[r2SCAN] rhombohedral Sc₂ZrTlP₂Se₂ (R3̄m), (0001) surface plane: E_vac − E_F = 3.21 eV
[r2SCAN] SrPd2Bi2 (P4/nmm), (201) surface: E_vac − E_F = 3.68 eV
[r2SCAN+rVV10] tetragonal LiRh₄In₅ (P4/m), (310) surface plane: E_vac − E_F = 4.48 eV
[r2SCAN] L21 Co₂TaGa, (211) surface plane: E_vac − E_F = 4.02 eV
[LDA] cubic Ni₄Al₃Ge (Im3̄m), (211) surface plane, treated as non-magnetic: E_vac − E_F = 4.79 eV
[r2SCAN] cubic Ba₂ZrTaO₆ (Fm3̄m), (100) surface plane: E_vac − E_F = 2.01 eV
[r2SCAN] CoNi2 (R-3m), (10-11) surface: E_vac − E_F = 4.79 eV
[r2SCAN+rVV10] AlB2-type MgB₂, (0001) surface plane: E_vac − E_F = 3.68 eV
[r2SCAN] orthorhombic Y₃Cu₂Al₉ (Immm), (001) surface plane: E_vac − E_F = 3.68 eV
[r2SCAN] trigonal CsTh₂TeSe₂ (P3̄m1), (011̄2) surface plane: E_vac − E_F = 2.27 eV
[r2SCAN] tetragonal FeCo₂Ga₄ (I4/mmm), (112) surface plane: E_vac − E_F = 4.48 eV
[r2SCAN] Ni3CuZn4 (I4/mmm), (112) surface, no spin: E_vac − E_F = 4.55 eV
[r2SCAN] RhIrP (Pnma), (001) surface: E_vac − E_F = 4.95 eV
[r2SCAN] hexagonal YZr₂TaSnC₃ (P6₃mc), (101̄0) surface plane: E_vac − E_F = 3.29 eV
[r2SCAN+rVV10] monoclinic Ba₄Bi₅As₂ (P2/m), (100) surface plane: E_vac − E_F = 3.60 eV
[r2SCAN+rVV10] trigonal NiCuIn₃ (P3m1), (112̄0) surface plane, treated as non-magnetic: E_vac − E_F = 4.44 eV
[r2SCAN] TiNbCoNiSi2 (Pmc21), (130) surface, no spin: E_vac − E_F = 4.38 eV
[r2SCAN] orthorhombic Sc₂B₃C (Cmcm), (010) surface plane: E_vac − E_F = 4.55 eV
[r2SCAN] tetragonal Ir₂Si (P4/nmm), (111) surface plane: E_vac − E_F = 5.23 eV
[r2SCAN] orthorhombic PtSbAs (Pnma), (100) surface plane: E_vac − E_F = 4.85 eV
[r2SCAN] Mn2Rh3Bi (P4/nmm), (100) surface: E_vac − E_F = 4.38 eV
[r2SCAN+rVV10] orthorhombic PdNb₇S₁₆ (Pmma), (100) surface plane: E_vac − E_F = 6.01 eV
[r2SCAN] orthorhombic MoNiB (Pnma), (102) surface plane, treated as non-magnetic: E_vac − E_F = 4.42 eV
[r2SCAN] tetragonal TaPt (P4/mmm), (211) surface plane: E_vac − E_F = 4.42 eV